DFT results

CuFe$_{2}$Pd (P4mm, #99) by r2SCAN => density 9.19 g/cm³, energy above competing phases 69 meV/atom, cohesive energy 4.35 eV/atom, states at Fermi level 0.93 per eV per atom